When Ga₂GeO₅ (space group Pnnm) (temperature: 300) is calculated with HSE06, the HSE06 lattice thermal conductivity κ_lat in the c direction at 300 K from the phonon Boltzmann equation is 5.30 W/m·K.
When AlCuSe₄Zn₂ (space group I-42m) is calculated with r²SCANh, the net magnetization is 0.00 μ_B/atom.
When Ba₂H₆NiO₆ (space group P2₁/c) is calculated with r²SCAN+U, the ΔH_f is -1.74 eV/atom.
When wolframite-type O₄WZn is calculated with HSE06, the ΔH_f is -1.96 eV/atom. When it is measured, the formation enthalpy is -294.6 kcal/mol (sanmartinite, 298 K).
When Mg₃SSe₂ (space group Cc) is calculated with Boltzmann equation in r²SCAN+rVV10, the κ_L,max/κ_L,min at 300 K (r2SCAN, BTE) is 1.21, the smallest principal value of the lattice thermal conductivity tensor at 300 K from the Boltzmann transport equation with r²SCAN is 11.05 W/m·K, the r2SCAN BTE mode-averaged phonon linewidth normalized by frequency at 300 K is 0.78 % and the direction-averaged lattice thermal conductivity κ_L at 300 K from dispersion-corrected r2SCAN is 12.2 W/m·K.
When Al₄Ni₃Pt (space group P4/mmm) is calculated with r2SCAN, the elastic shear modulus is 65 GPa and the Young's modulus (Y) is 175 GPa.
When BiIrSe (space group P213) is calculated with r²SCAN+rVV10 with the gap of HSE06, with independent particles, the optical constant k of the film at 193 nm is 2.38 and the film RI at 193 nm is 1.80.
When B₂CoTa (space group Pnma) is calculated with r2SCAN, the atomic volume is 9.4 Å³/atom.